Calculated properties

Compound & Space group & Case & Method & Remark & Isotropic ²⁹Si hyperfine parameter A_iso [MHz] & Axial component b of the ²⁹Si hyperfine tensor (A∥ = a + 2b) [MHz] \\
\hline
diamond cubic Si & No. 227 & Cd_{Si} defect, charge 0, spin 1, about C3v symmetry, nucleus: Si with 4 Si at 2.33 to 2.36 Å, 4.71 Å from the atom with the most spin, mean of 3 alike & DD-PBE0 on HSE06 geometries & the ground state is unsure; the isotropic part lacks core polarization & -1.82 & -1.08 \\
4H-SiC & - & Co_{i} defect, 4H polytype, charge 0, spin 1/2, about Cs symmetry, nucleus: Si with 4 C at 1.87 to 1.99 Å and 1 Co at 2.22 Å, 2.22 Å from the atom with the most spin, mean of 2 alike & DD-PBE0 on HSE06 geometries & this charge is never the stable one; the isotropic part lacks core polarization & 4.83 & -4.65 \\